Computed values

optB86b-vdW gives CuScMg (space group #189) (with the lattice vectors of MgScRh) a DOS near EF (about ±0.2 eV) of 0.970 states/eV per atom.
HSE03 predicts that GaCo3Sc2 (space group #166) (P = 5 GPa) has a DOS near EF (about ±0.2 eV) of 0.539 states/eV per atom.